First-principles data

Compound & Case & Theory & Remark & Cl 2p3/2 BE shift (reference: Cl attached to In in InCl$_3$ vapor) [eV] \\
\hline
α-cristobalite SiO2(101) with 4.9 single silanols per nm² & Cl atom (bonded to In; accepting an H bond from O; one of 3 alike) of intact adsorbed InCl3, coverage 0.61 per nm² & HSE06 ΔSCF on r²SCAN+rVV10 geometries & not checked against measurements & -1.03 \\